First-principles data

Crystal  Symmetry  Case  Functional  Density of states within about 0.2 eV of the Fermi energy [states/eV per atom]
CuSb₂Sn  I-42d  external pressure of 4.5 GPa  LAK  0.471